DFT results

According to PBEsol on HSE06 geometries, a vanadium dopant on an Al site in alpha-Al$_2$O$_3$ (space group R-3c) (charge +1, spin 1/2, about C1 symmetry, nucleus: Al with 6 O at 1.83 to 2.00 Å, 2.83 Å from the atom with the most spin) (remark: the isotropic part lacks core polarization) has a ²⁷Al isotropic hyperfine coupling constant of 18.4 MHz and a ²⁷Al anisotropic hyperfine constant b (A∥ = a + 2b) of 1.21 MHz.
According to DD-PBE0 on HSE06 geometries, the vacancy-Y pair (Va$_{\mathrm{N}}$–Y$_{\mathrm{Al}}$) in AlN (charge -1, spin 1, about Cs symmetry, nucleus: Al with 3 N at 1.90 to 1.95 Å, 2.91 Å from the atom with the most spin, mean of 2 alike) (remark: the ground state is unsure; the isotropic part lacks core polarization) has a ²⁷Al isotropic hyperfine coupling constant of 151 MHz and a ²⁷Al anisotropic hyperfine constant b (A∥ = a + 2b) of 9.09 MHz.